| Crystal | Space group | System | Functional | Result |
|---|---|---|---|---|
| Br6CsLiTe | P312, no. 149 | - | PET-OMAD-S (machine-learned potential) | volume per atom 37.7 Å3/atom |
| Sn4SiGe5 | Cm | - | DFT-PBEsol | volume per atom 26.9 Å3/atom |
| GaLu2 | I4/mmm, no. 139 | on the lattice of Y2Ga | DFT-PBEsol | bulk resistivity at room temperature 44.4 μΩ cm |
| Br5ILi2Te | Cm, no. 8 | +1% uniaxial strain along [100] | HSE06+D3 | lowest optical phonon frequency at Γ (imaginary shown as negative) 53.95 cm^-1 |
| CaCdMg2O4 | Cmmm, no. 65 | +1.5% biaxial strain in the (001) plane | PBEsol+D3(BJ) | average ε∞ 4.104; n_avg (long-wavelength limit, mean over directions) 2.026 |
| CuMo2Ru | Cmmm, no. 65 | - | DFT-HSE06 | density of states within about 0.2 eV of the Fermi energy 0.478 states/eV per atom; mean magnitude of the group velocity on the Fermi surface 6.064 10⁵ m/s |
| AgCa6Pt | Amm2, no. 38 | - | DFT-r2SCAN | calculated bandgap energy 0.00 eV |
| CaGaO6SbSr | I-4, no. 82 | - | DFT-PBEsol | calculated bandgap energy 1.98 eV |